Calculated properties

Crystal	Case	Functional	Remark	Relative energy with respect to the ferroelectric Pca2_1 film [meV per formula unit]
polar o-ZrO$_2$ with 6.25% of the cations replaced by Ce	coherent with the (111) plane of the polar phase at -1% biaxial strain, in its own most stable orientation, one SQS supercell (Zr$_{30}$Ce$_2$O$_{64}$)	r²SCAN	not checked against measurements	0.0
antipolar orthorhombic (Pbca) ZrO2 with Al on 6.25% of the cation sites and compensating vacancies on 1.56% of the O sites	clamped to the polar phase's (001) plane at -1% biaxial strain, in its own lowest orientation, one quasi-random Zr30Al2O63 cell	r²SCAN+rVV10	not checked against measurements	1.5
P21/c HfO$_2$	in-plane cell vectors of the polar phase's (001) plane scaled by +1% biaxial strain, own orientation of lowest energy	RPA@r²SCAN on r²SCAN+rVV10 geometries	not checked against measurements	-42.7
polar o-ZrO$_2$ with 6.25% of the cations replaced by Sc and 1.56% of the O sites left vacant as compensation	coherent with the (111) plane of the polar phase at 0% biaxial strain, in its own most stable orientation, one SQS supercell (Zr$_{30}$Sc$_2$O$_{63}$)	GGA-PBEsol	not checked against measurements	-0.3
cerium-doped HfO$_2$, antipolar orthorhombic phase (Pbca), dopant concentration 6.25% of cation sites	coherent with the (001) plane of the polar phase at -3% biaxial strain, in its own most stable orientation, one SQS supercell (Hf$_{30}$Ce$_2$O$_{64}$)	GGA-PBEsol	not checked against measurements	-83.8
Ba:HfO$_2$ in the non-polar Pbcn phase, with Ba on 3.12% of cation sites and compensating V_O on 1.56% of O sites	coherent with the (001) plane of the polar phase at 0% biaxial strain, in its own most stable orientation, one SQS supercell (Hf$_{31}$BaO$_{63}$)	r²SCAN	not checked against measurements	44.8
antipolar orthorhombic (Pbca) Hf$_{0.5}$Zr$_{0.5}$O$_2$ doped with 6.25 cat.% Y, charge-compensated by oxygen vacancies on 1.56% of the O sites	coherent with the (111) plane of the polar phase at 0% biaxial strain, in its own most stable orientation, one SQS supercell (Hf$_{15}$Zr$_{15}$Y$_2$O$_{63}$)	LDA	not checked against measurements	-11.8
antipolar orthorhombic (Pbca) Hf$_{0.5}$Zr$_{0.5}$O$_2$ doped with 3.12 cat.% Ca, charge-compensated by oxygen vacancies on 1.56% of the O sites	coherent with the (111) plane of the polar phase at -1% biaxial strain, in its own most stable orientation, one SQS supercell (Zr$_{16}$Hf$_{15}$CaO$_{63}$)	r²SCAN	not checked against measurements	-14.8
antipolar orthorhombic (Pbca) ZrO$_2$ doped with 3.12 cat.% Ca, charge-compensated by oxygen vacancies on 1.56% of the O sites	coherent with the (001) plane of the polar phase at -3% biaxial strain, in its own most stable orientation, one SQS supercell (Zr$_{31}$CaO$_{63}$)	HSE06 on r²SCAN+rVV10 geometries	not checked against measurements	-73.1
tetragonal P42/nmc ZrO$_2$ with Ba substituting 3.12% of the cation sites and charge-compensating vacancies on 1.56% of the O sites	coherent with the (111) plane of the polar phase at +3% biaxial strain, in its own most stable orientation, one SQS supercell (Zr$_{31}$BaO$_{63}$)	LDA	the same calculation in r2SCAN+rVV10 missed its lab check; the tetragonal cell is distorted, and is tetragonal only on average	-7.4
antipolar orthorhombic (Pbca) HfO$_2$ doped with 3.12 cat.% Ca, charge-compensated by oxygen vacancies on 1.56% of the O sites	coherent with the (001) plane of the polar phase at -1% biaxial strain, in its own most stable orientation, one SQS supercell (Hf$_{31}$CaO$_{63}$)	LDA	not checked against measurements	-20.9
Y/Nb-codoped ZrO$_2$ in the antipolar Pbca phase, 6.25 cation% Y and 6.25 cation% Nb	coherent with the (001) plane of the polar phase at 0% biaxial strain, in its own most stable orientation, one SQS supercell (Zr$_{28}$Y$_2$Nb$_2$O$_{64}$)	r²SCAN	not checked against measurements	-7.2